| formula | space group | system | method | remark | result | measured |
|---|---|---|---|---|---|---|
| HgZnSe2 | R3m | Hg_Zn^{×} center, 28-atom supercell, referenced to the pure elements | rSCAN | doubtful: it includes the strain energy of another functional's geometry | formation energy 1.07 eV | - |
| antifluorite Ir2P | - | B_P center, 1/8 substitution | GGA-PBE | doubtful | density of states within about 0.4 eV of the Fermi level 0.456 states/eV per atom | - |
| ferroelectric orthorhombic HfO2 | - | V_O^{×} center (4-fold site), 24-atom simulation cell, Hf-rich chemical potentials | GGA-PBEsol | - | formation energy 0.89 eV | - |
| (10-10) ZnTe surface | P6_3mc | 11.1 Å thick layer | GGA-PBEsol | - | ionization potential 5.12 eV | ZnTe (cubic): ionisation energy = 5.76 eV (298 K, photoelectric threshold) |
| 2H-SiC | P6_3mc | Sb_C center, 1/24 substitution | SevenNet-l3i5 (machine-learned potential) | - | substitution energy 4.98 eV | - |
| (010) Sr2ZnWO6 surface | P2_1/c | 8.4 Å thick layer | GGA-PBE | - | ionization potential 5.88 eV | - |
| (11-20) MgGeN2 surface | P3m1 | 4.9 Å thick layer | PBE+D3 | - | ionization potential 5.22 eV | - |
| rock-salt ZrN | Fm-3m | (001) surface, 9.2 Å film | DFT-LDA | - | surface energy 1.85 J/m² | - |
| WMoSe4 | Pmmn | atomically thin sheet, 1-layer | PBE+D3(BJ) | - | mean distance to the nearest neighbour 2.532 Å; height between the outermost atoms 3.361 Å; lattice constant a 3.283 Å; lattice constant b 5.686 Å | - |
| Cd8S7Se | Cmmm | Sb_S center (site 2 of 3), 1/14 substitution | BLYP | - | calculated gap between filled and empty levels 0.000 eV | - |
| GeSb2Se2Te2 | R-3m | - | GGA-PBEsol | doubtful | density of states within about 0.2 eV of the Fermi level 0.113 states/eV per atom | - |
| (100) Mo2AsP surface | Pmn2_1 | 4.9 Å thick layer | r²SCAN | doubtful: it includes the strain energy of another functional's geometry | surface energy 1.77 J/m² | - |
| CuPt-ordered Ga2PAs | R3m | - | r²SCAN | - | lattice constant a 3.930 Å; lattice constant c 19.26 Å; density 4.745 g/cm³; mean distance to the nearest neighbour 2.384 Å; shortest distance between two atoms 2.361 Å | - |
| C54 TiGe2 | Fddd | - | r²SCAN | - | density of states within about 0.2 eV of the Fermi level 0.337 states/eV per atom | - |
| Li2Ga2SO3 | Pc | - | SevenNet-0 (machine-learned potential) | - | transverse speed of sound in a polycrystal 2.865 km/s; elastic Debye temperature 402.1 K | - |
| Al2InNP2 | Pm | - | r²SCAN | doubtful | hole mass (harmonic mean over directions) 0.482 m_e | - |